First-principles data

Calculations on Mo1 Se3 Ta1 Te1 (P3m1) (-1.5% [1-100] uniaxial strain) with r²SCAN+rVV10 yield a DOS within ~0.2 eV of E_F of 0.550 states/eV per atom.